Calculated properties

1. AsGa (F4̄3m, no. 216), uniaxial strain ε_zz, z ⊥ (110), ε_xx = ε_yy = ε_xy = 0: r2SCAN tensile Cauchy stress σ at a strain of 1.2% 1.66 GPa, tensile Cauchy stress σ at a strain of 3% 3.94 GPa, tensile Cauchy stress σ at a strain of 6% 7.17 GPa, tensile Cauchy stress σ at a strain of 9% 9.71 GPa, tensile Cauchy stress σ at a strain of 12% 11.7 GPa, tensile Cauchy stress σ at a strain of 15% 13.1 GPa